| formula | space group | system | method | result |
|---|---|---|---|---|
| Ni21Ge2B6 | Fm-3m | (110) surface | r2SCAN | surface energy 2.4 J/m^2 |
| AgMg2AlTe4 | I-4 | (110) surface | r2SCAN+rVV10 | surface energy 0.7 J/m^2 |
| Sc$_2$SeS$_2$ | P-3m1, #164 | (0001) facet | r2SCAN+rVV10 | surface energy 0.2 J/m^2 |
| YSi$_2$ | P6/mmm, #191 | - | r2SCAN, from the Fermi surface | mean free-carrier plasma frequency ω$_{pl}$ 7.12 eV |
| TiVB$_2$ | Amm2, #38 | - | r2SCAN | shear modulus μ 215 GPa; Young's modulus (Y) 500 GPa |
| wurtzite-stannite Cu$_2$CdSiS$_4$ | - | temperature: 300, mass of: Si, mass: 118.7 | Boltzmann equation in r2SCAN, with Si's mass set to 118.7 | directionally averaged κ$_L$ at 300 K from the r2SCAN phonon BTE with one element's mass altered 4.54 W/m-K; phonon thermal conductivity κ$_{ph}$ in the highest-κ direction at 300 K, from the Boltzmann equation with r2SCAN and a modified mass for one element 5.09 W/m-K; r2SCAN BTE phonon thermal conductivity κ$_{ph}$ in the direction of poorest heat conduction at 300 K, with one element assigned a different mass 3.89 W/m-K; r2SCAN-BTE phonon thermal conductivity anisotropy factor (highest/lowest direction) at 300 K after changing the atomic mass of one element 1.31; orientationally averaged lattice thermal conductivity κ$_l$ at 300 K with monoisotopic elements and mass substitution on one species (Peierls–Boltzmann equation, r2SCAN) 4.58 W/m-K; mean phonon Γ/ω at 300 K (r2SCAN BTE, atomic mass of one species altered) 2.80 % |
| La3CuSnSe7 | P63 | - | HSE06 | calculated smallest direct gap 2.23 eV |
| CaIrSn$_2$ | Cmcm, #63 | - | optB86b-vdW | net magnetic moment μ 0.0 μB/atom |